ScZrV2Ge2 [P4mm] / r2SCAN / magnetic moment: 0.00 μB/atom
tetragonal CaNi$_{2}$Ge$_{2}$ [I4/mmm, tetragonal] / r2SCAN / magnetic moment: 0.00 μB/atom
cubic Cs$_{2}$Sn$_{2}$S$_{3}$ [I2$_{1}$3, cubic] / r2SCAN+rVV10 / magnetic moment: 0.00 μB/atom
2H-NbSe$_{2}$ / optB86b-vdW / magnetic moment: 0.00 μB/atom
orthorhombic Yb$_{3}$GeO [Pnma, orthorhombic] / r2SCAN+rVV10 / magnetic moment: 0.00 μB/atom
orthorhombic BeNiF$_{6}$ [Pbca, orthorhombic] / r2SCAN+rVV10 / magnetic moment: 0.00 μB/atom
D024 ZrPd$_{3}$ / r2SCAN / magnetic moment: 0.00 μB/atom
cubic Rb$_{3}$Cu$_{3}$As$_{2}$ [I$\bar{4}$3m, cubic] / r2SCAN+rVV10 / magnetic moment: 0.00 μB/atom
rhombohedral NaSr$_{3}$NbO$_{6}$ [R$\bar{3}$c, rhombohedral] / r2SCAN / magnetic moment: 0.00 μB/atom
cubic UNi$_{5}$ [F$\bar{4}$3m, cubic] / r2SCAN / magnetic moment: 0.02 μB/atom
LiMgHfPd [P4/nmm] / PBEsol / magnetic moment: 0.00 μB/atom
monoclinic Cd$_{4}$SiS$_{6}$ [Cc, monoclinic] / r2SCAN+rVV10 / magnetic moment: 0.00 μB/atom
monoclinic Rb$_{2}$CdBr$_{6}$ [P2$_{1}$/c, monoclinic] / r2SCAN+rVV10 / magnetic moment: 0.00 μB/atom
Rh2In2Sb [P-3m1] / r2SCAN / magnetic moment: 0.00 μB/atom
monoclinic KAg$_{2}$ScCl$_{6}$ [P2$_{1}$, monoclinic] / r2SCAN+rVV10 / magnetic moment: 0.00 μB/atom
tetragonal Ba$_{2}$Pt$_{2}$BeI$_{2}$ [I4/mmm, tetragonal] / r2SCAN / magnetic moment: 0.00 μB/atom